Computed values

When Cs2LiMnCl6 (cesium lithium manganese chloride) in C2/m is calculated with r2SCAN+U+rVV10, the hole effective mass along the a axis is 1.4 m0, the b-axis hole effective mass is 8.4 m0 and the m*h,∥c is 40 m0.
We ran r2SCAN meta-GGA on Na4U3MoN8 (sodium uranium molybdenum nitride) in R-3m and found that its volume per atom is 14.0 Å³ per atom.
When ScIn3S6 (scandium indium sulfide) in R3 is calculated with r2SCAN meta-GGA, the average Bader volume per Sc atom is 10.3 Å³, the average Bader volume per In atom is 15.6 Å³ and the average Bader volume per S atom is 27.2 Å³.
We ran r2SCAN meta-GGA on the Y-Au-Bi compound Y5Au2Bi in I4/mcm and found that its reflectance at a wavelength of 450 nm is 36 %, its reflectance at a wavelength of 550 nm is 41 %, its reflectance at a wavelength of 633 nm is 49 % and its reflectance at a wavelength of 650 nm is 50 %.
We ran r2SCAN meta-GGA on Sr2TiSnO6 (strontium titanium tin oxide) in Fm-3m and found that its volume per atom is 12.7 Å³ per atom.
We ran r2SCAN meta-GGA on Ca3Pd6PtB2 (calcium palladium platinum boride) in R-3m and found that its reflectance at a wavelength of 450 nm is 51 %, its reflectance at a wavelength of 550 nm is 59 %, its reflectance at a wavelength of 633 nm is 58 % and its reflectance at a wavelength of 650 nm is 59 %.
When the Nb-Co-Au compound Nb2Co2Au in P4/mbm is calculated with r2SCAN meta-GGA, the Co-site μ_spin magnitude (incl. SOC) is 1.10 Bohr magnetons.
When the Ca-La-In compound CaLa2In2 in P4/mbm is calculated with r2SCAN meta-GGA, the ρ × λ (worst axis) is 66.1 ×10⁻¹⁶ Ω m² and the degree of spin polarization of the current is 10 %.
When Ra3CaAm2O9 in P-3m1 is calculated with r2SCAN meta-GGA, the E_f is -2.92 eV per atom.
When PbBeF4 (lead beryllium fluoride) in Pnma is calculated with r2SCAN+rVV10 shifted to the HSE06 gap, the refractive index for 589 nm light polarised parallel to the a-axis is 1.63, the real part of the refractive index for E ∥ b at 589 nm is 1.65 and the c-axis refractive index at 589 nm is 1.63. Experimentally, PbBeF4 (phase not stated) has a refractive index of 1.62 (at 589 nm, greatest principal value) and a refractive index of 1.612 (at 589 nm, least principal value).
When In2Te5(I) is calculated with r2SCAN+rVV10, the effective hole mass along a direction tilted 28° from the normal to the b–c plane is 0.23 m0, the mh at 28° to [001] is 0.65 m0 and the b-axis hole effective mass is 3.1 m0.
When the Ta-Mn-Ru compound TaMnRu2 in P4/mmm is calculated with r2SCAN meta-GGA, the density of states at the Fermi level is 0.43 per eV per atom.
When KCd5Cl11 (potassium cadmium chloride) in C2/m is calculated with r2SCAN+rVV10, the distance to the convex hull is 74 meV per atom, the crystal binding energy relative to isolated atoms is 2.76 eV per atom and the ρ_calc is 3.69 g/cm^3.
When LiDySe2 (lithium dysprosium selenide) in R-3m is calculated with r2SCAN meta-GGA, the shear modulus μ is 27.3 GPa, the Young modulus is 68.1 GPa, the lateral contraction ratio ν is 0.25, the ρ_calc is 5.89 g/cm^3, the bulk modulus (K) is 43.8 GPa and the Ranganathan–Ostoja-Starzewski anisotropy index is 0.64.
When Rb2N2Cl in C2/m is calculated with r2SCAN+rVV10 shifted to the HSE06 gap, the RI at 589 nm (vibration direction 39° from a) is 0.59, the index of refraction at 589 nm for light polarized perpendicular to the ab-plane is 1.59 and the refractive index at 589 nm in a direction 39° from the b axis is 4.71.
We ran r2SCAN meta-GGA on the Zr-Co-Au compound Zr6CoAu2 in P-62m and found that its computed band gap Eg is 0.00 eV.
When C13H11BF2N2O in P-1 is calculated with HSE06 hybrid DFT, the computed minimum direct band gap is 3.41 eV and the bandgap calculated with spin–orbit coupling (SOC) is 3.39 eV.
When LaZn4Ge3 (lanthanum zinc germanide) in P4/mmm is calculated with r2SCAN meta-GGA, the unscreened free-carrier plasma energy ħω_p is 4.16 eV, the lowest principal unscreened plasma frequency is 2.46 eV, the lowest volume plasmon energy Ep is 14.30 eV, the quasi-static Q_LSPR (−ε1/ε2) at 633 nm is 0.12, the total solar absorptance of an opaque surface is 38 % and the VLT (10 nm film) is 20 %.
We ran r2SCAN+U on K3FeAs2O6 in P-3m1 and found that its volume per atom is 15.6 Å³ per atom.
We ran r2SCAN+rVV10 on LuTe3 (lutetium telluride) in Cmcm and found that its imaginary dielectric function ε2 (interband only) at 0.5 eV is 24, its imaginary dielectric function ε2 (interband only) at 0.75 eV is 32, its imaginary dielectric function ε2 (interband only) at 1 eV is 16, its imaginary dielectric function ε2 (interband only) at 1.25 eV is 7.3, its imaginary dielectric function ε2 (interband only) at 1.5 eV is 4.4 and its imaginary dielectric function ε2 (interband only) at 2 eV is 2.1.
We ran r2SCAN meta-GGA on Ba2CaPdO6 in Fm-3m and found that its O NQR frequency ν_NQR (highest line) is 1.63 MHz.
We ran r2SCAN+U+rVV10 on Tl2GaTiCl6 in P-1 and found that its distance to the convex hull is 62 meV per atom, its ρ_calc is 4.53 g/cm^3 and its ΔEf with SOC is -1.337 eV per atom.
When Y2In2Al in C2/m is calculated with r2SCAN meta-GGA (remark: metallic, and in good metals electrons carry most of the heat), the B/G is 1.76, the P-wave velocity VP is 4.55 km s⁻¹, the transverse sound velocity is 2.59 km s⁻¹, the average sound velocity is 2.88 km s⁻¹, the θ_Debye is 292 K and the minimal lattice thermal conductivity (k_min) is 0.63 W/m·K.
We ran r2SCAN+rVV10 on C18H22CuN4O8 in P-1 and found that its copper electric field gradient (Vzz) is -6.23 ×10²¹ V/m², its quadrupole asymmetry parameter for copper is 0.85, its unsigned quadrupole coupling constant (QCC) of Cu is 33.2 MHz and its Cu NQR frequency ν_NQR (highest line) is 18.5 MHz.
We ran r2SCAN+rVV10 on Sr2In3PaSe6 (strontium indium protactinium selenide) in C2/m and found that its electron DOS effective mass is 15 m0, its NC (300 K) is 1.4e+21 cm⁻³, its E_CB2 − E_CB1 is 0.04 eV, its effective mass of holes is 0.63 m0, its hole density-of-states effective mass is 0.67 m0 and its valence-band effective DOS at 300 K is 1.4e+19 cm⁻³.
When Sr2ReO3N in Cmcm is calculated with r2SCAN meta-GGA, the D(EF) with spin-orbit interaction is 0.29 per eV per atom.
When the Y-Ir-In compound Y5Ir2In4 in Pbam is calculated with r2SCAN meta-GGA, the average Y Bader charge is 1.56 e, the average Ir Bader charge is -2.02 e and the average In Bader charge is -0.94 e.
When BaHgPdF6 in C2 is calculated with r2SCAN meta-GGA, the average Ba Bader charge is 1.78 e, the average Hg Bader charge is 1.16 e, the average Pd Bader charge is 1.13 e and the average F Bader charge is -0.68 e.
We ran r2SCAN meta-GGA on SrVRuAs2 in I-4m2 and found that its elastic stiffness C11 is 117 GPa, its elastic stiffness C12 is 54.0 GPa, its elastic stiffness C13 is 63.7 GPa, its elastic stiffness C33 is 96.8 GPa, its elastic stiffness C44 is 21.5 GPa and its elastic stiffness C66 is 34.6 GPa.
When K2Ag2ZrSe4 (potassium silver zirconium selenide) in C222 is calculated with r2SCAN+rVV10, the average K Bader charge is 0.84 e, the average Ag Bader charge is 0.16 e, the average Zr Bader charge is 1.84 e and the average Se Bader charge is -0.96 e.
When the Ti-Ir-Cu compound Ti5Ir4Cu in P4/mmm is calculated with r2SCAN meta-GGA, the absorption cross section per unit volume of a small sphere in water from 400 to 700 nm is 11 μm²/μm³ and the absorption cross section per unit volume of a small sphere in water from 700 to 1350 nm is 7.4 μm²/μm³.
We ran r2SCAN meta-GGA on YCoGe2 in Cmcm and found that its imaginary dielectric function ε2 (interband only) at 0.5 eV is 38, its imaginary dielectric function ε2 (interband only) at 0.75 eV is 29, its imaginary dielectric function ε2 (interband only) at 1 eV is 20, its imaginary dielectric function ε2 (interband only) at 1.25 eV is 16, its imaginary dielectric function ε2 (interband only) at 1.5 eV is 16 and its imaginary dielectric function ε2 (interband only) at 2 eV is 11.